According to a mean-field microkinetic model on RPBE//rev-vdW-DF2 (worse than guessing on published processes), thermal ALD of Cu on Cu(111) from Cu(P(CH3)3)(acac), then NH3, then H2 (doses: 10 Pa for 2 s then 100 Pa for 10 s then 100 Pa for 10 s, with 5 s purges, acac: acetylacetonate) (remark: this model missed its lab check; the model has no sink for the precursor's carbon, so any that stays limits growth; no growth of Cu; that may be false, as this functional puts deposition too far uphill) has a net growth per cycle (GPC) of Cu at 100 °C of 0.00 atoms/nm², a net growth per cycle (GPC) of Cu at 200 °C of 0.00 atoms/nm², a net growth per cycle (GPC) of Cu at 300 °C of 0.00 atoms/nm² and a net growth per cycle (GPC) of Cu at 400 °C of 0.00 atoms/nm².